Calculated properties

trigonal TlMnVBr₆ [P312] | r²SCAN+rVV10 | spin polarisation in the vicinity of the Fermi level: 99.99 % | highest spin magnetic moment among all atomic sites: 4.551 Bohr magnetons